First-principles data

1. V6CrFe2 (space group No. 164): r2SCAN meta-GGA plasma frequency 3.90 eV, rms Fermi velocity 3.06 ×10⁵ m/s, resistivity times mean free path 10.9 ×10⁻¹⁶ Ω m², lowest plasma frequency 3.75 eV, highest plasma frequency 3.97 eV, resistivity times mean free path along best axis 10.5 ×10⁻¹⁶ Ω m²
2. Pt6CuSn (space group No. 123): r2SCAN meta-GGA mean interband ε2 from 800 to 2500 nm 40